Simulation summary

1. O3TiV (space group R3c), neutral titanium-on-vanadium antisite defect, pure-element reservoirs, 40-atom supercell: DFT (PBEsol) (remark: not the ground state; doubtful) formation energy -1.73 eV
2. SSeW (space group P-3m1), neutral tungsten vacancy, pure-element reservoirs, 24-atom supercell: DFT (PBEsol) (remark: doubtful: it includes the strain energy of another functional's geometry) formation energy 5.42 eV
3. SiGe2N4 (space group P21/m), neutral Si vacancy, 28-atom cell, from the pure elements: DFT (PBEsol) formation energy 11.80 eV
4. O8Sn3Zr (space group Immm), neutral oxygen vacancy (site 1 of 3), pure-element reservoirs, 24-atom supercell: DFT-LDA formation energy 4.76 eV